According to the study of doping limits (r2SCAN, against HSE06's band edges), BiMgSbO$_6$ in P4$_2$nm has a VBM-referenced Fermi energy at the hole-doping limit of 0.86 eV and an n-type doping limit below the CBM of -1.03 eV.
According to r2SCAN+rVV10, Cu$_2$Al$_2$Si$_5$Se$_{10}$ in C2 has a net magnetization of 0.00 Bohr magnetons per atom.
According to r2SCAN, Zr$_3$Ni$_5$Pt$_4$ in C2/m has a net magnetization of 0.00 Bohr magnetons per atom.
At the a learned potential (on structures that it relaxed and DFT didn't) level, MgAl$_3$SnN$_5$ in I$\bar{4}$ (ion: Cu, by: interstitial, directions: 1) shows a MLFF-predicted migration energy E$_m$ of Cu_i along the easiest route of 2.33 eV.
According to r2SCAN, Ba$_3$LaY$_8$O$_{16}$ in Pmn2$_1$ has a specific surface energy of the easiest face in its most favourable termination of 0.78 J/m² and a work function of the most stable termination of the lowest-energy surface of 2.02 eV.
According to r2SCAN, KNa$_2$BiTe$_3$ in P2$_1$3 has an incompressibility of 16 GPa.
According to r2SCAN, Sn6SiO8 in P63mc has a m*$_{DOS}$,e of 1.00 m₀, a valence-band DOS effective mass of 11.63 m₀, a minimum energy separation to the next conduction band for states near the CBM of 0.55 eV, an electron effective mass in the lightest direction of 0.46 m₀, a largest principal value of the conduction-band effective mass tensor of 0.55 m₀ and an energy of the lowest opposite-spin conduction state above the conduction band minimum of 0.00 eV.
At the HSE06 with spin-orbit coupling level, zinc-blende BP shows a HSE06 direct–fundamental gap difference including SOC of 2.35 eV and a HSE06 energy gap without minus with spin-orbit interaction of 0.02 eV.
At the r2SCAN+U level, MnTi$_4$O$_{10}$ in I4$_1$/a shows a mean atomic volume of 11.2 A^3/atom.
At the r2SCAN level, Ba6Mo5O20(AsO4) in P-1 shows an energy relative to the most stable decomposition products of 35 meV/atom.
According to r2SCAN+rVV10, K$_2$SnSe$_2$S in C2/m has a net magnetization of 0.00 Bohr magnetons per atom.
According to the study of doping limits (r2SCAN+rVV10, against HSE06's band edges), GeSi$_3$H$_2$Br$_2$ in Pm has an n-type doping limit below the CBM of 0.49 eV.
At the r2SCAN level, Nb$_5$N$_6$ in P3$_1$12 shows a net magnetization of 0.00 Bohr magnetons per atom.
At the the study of doping limits (r2SCAN, against HSE06's band edges) level, In$_4$GaSbAs$_4$ in I$\bar{4}$ shows a VBM-referenced Fermi energy at the hole-doping limit of -0.52 eV and an n-type doping limit below the CBM of -1.06 eV.
At the r2SCAN+rVV10 level, a (112)-oriented Cs$_4$(NH$_2$)$_2$S surface in P4/mbm (remark: perhaps lowered by a distortion) shows a surface energy σ of 0.12 J/m².
At the r2SCAN level, the (130) surface of HfZr2C3 in Immm shows a surface energy σ of 1.77 J/m².
At the r2SCAN+U level, Al4V2O9 in P-3c1 shows a net magnetization of 0.00 Bohr magnetons per atom.
According to r2SCAN, Sc$_4$Zr$_{11}$GeS$_{30}$ in C2/m has a net magnetization of 0.00 Bohr magnetons per atom.
According to derived from HSE06, and from the study of doping limits (r2SCAN, against HSE06's band edges), BeP2 in C2/c has a doping-limit window width of 3.13 eV.
According to RPBE, the (112) surface of Ni6SnSb in P4/mmm has an E$_{ad}$ of H using RPBE of -0.66 eV, an E$_{ad}$ of Cl using RPBE of -0.96 eV and a ΔE_H* − ΔE_Cl* (RPBE) of 0.30 eV.
According to optB86b-vdW, Tl$_2$CaTe$_2$ in R$\bar{3}$m has a net magnetization of 0.00 Bohr magnetons per atom.
At the r2SCAN+rVV10 level, the (100) surface of Be5Sb2Te4 in Pnma shows a surface energy σ of 0.58 J/m².
According to r2SCAN, KSb(PO4)2 in R-3 has a volumetric mass density of 3.47 g/cm^3, an energy relative to the most stable decomposition products of -22 meV/atom and an E$_{coh}$ of 4.92 eV per atom.
According to r2SCAN, LuCuO2 in P63/mmc has a volumetric mass density of 7.76 g/cm^3, an energy relative to the most stable decomposition products of 31 meV/atom and an E$_{coh}$ of 6.05 eV per atom.